DFT results

* Zr5Al3C (P63/mcm): PBEsol bulk elastic modulus 113 GPa
* Pd3As (Pnma): r2SCAN bulk elastic modulus 151 GPa
* Ca16Sn15SiO48 (P-1): PBEsol bulk elastic modulus 159 GPa
* KInTe2 (I4/mcm), no spin: r²SCAN+rVV10 bulk elastic modulus 22 GPa
* Mg2HgZnTe4 (I-42m): r2SCAN bulk elastic modulus 41 GPa
* Sr2Au6Si3 (R-3c): r2SCAN bulk elastic modulus 96 GPa
* Ti4CoN2 (Cmcm): r2SCAN bulk elastic modulus 215 GPa
* BaGeO3 (P212121): r2SCAN bulk elastic modulus 56 GPa
* alpha-Bi2O2(SeO3): r²SCAN+rVV10 bulk elastic modulus 51 GPa
* Zr3TlC (Pm-3m): r2SCAN bulk elastic modulus 140 GPa
* TiTa2B4 (Immm): r2SCAN bulk elastic modulus 286 GPa
* Ca8Cr7SbF40 (P-1): r²SCAN+U bulk elastic modulus 53 GPa